DFT results

r2SCAN+rVV10 run on M-phase (P21/c) HfO2 (110) film with 8 layers of metal ions and vacuum on both sides, adsorbate-free (1 × 2) surface unit cell (remark: not checked against measurements) finished: mean bond length in cation plane 1 from each surface, averaged over both sides = 2.063 Å, mean bond length in cation plane 2 from each surface, averaged over both sides = 2.121 Å, mean bond length in cation plane 3 from each surface, averaged over both sides = 2.117 Å, mean bond length in cation plane 4 from each surface, averaged over both sides = 2.123 Å